DFT results

At the DFT (r2SCAN) level, a (10-10) film of Zr6CuAs2 (about 13 Å thick (on the ordered crystal's own axes), with Hf for the outermost Zr) shows a vacuum work function of 3.82 eV.
According to DFT (r2SCAN), a (11-20)-oriented surface of hexagonal MgTi2C (P63/mmc, #194) (slab thickness = 7.7 Å) has a density of states N(E) averaged over approximately EF ± 0.2 eV of 0.850 states/eV per atom.
At the TM level, the (010) surface of Cu2ZnSiSSe3 (Cm) (15.4 Å film) shows an E_vac − E_CBM of 4.15 eV.
At the hybrid DFT (HSE06) level, tetragonal La3Cu4Al4 (I-42m, #121) shows a density of states N(E) averaged over approximately EF ± 0.4 eV of 0.444 states/eV per atom.
At the MACE-MPA-0 (machine-learned potential) level, orthorhombic SrEuAu2Zn4Ge2 (Amm2, #38) shows a heat of formation of -0.48 eV/atom.
According to SCAN, V3Mo2Sn (Cmmm) has a density of states N(E) averaged over approximately EF ± 0.4 eV of 0.832 states/eV per atom.
At the hybrid DFT (HSE06) level, orthorhombic AgZn2AlSe4 (Fmm2, #42) shows a cell length a of 8.251 Å, a unit cell dimension b of 8.252 Å, a c-axis length of 11.23 Å, a theoretical density of 5.052 g/cm³, an average nearest-neighbor distance of 2.446 Å and an average nearest-neighbor distance around Al (CN = 4) of 2.394 Å.
At the r2SCAN+rVV10 level, a neutral missing vanadium atom in hexagonal Nb4VN5 (P-6m2, #187) (40-atom host supercell) shows a density of states N(E) averaged over approximately EF ± 0.4 eV of 0.259 states/eV per atom, a spin polarisation of the electronic states near the Fermi level of 29.89 %, a total spin magnetic moment of the cell of 1.744 μ_B and a maximum local spin moment of 0.580 μ_B.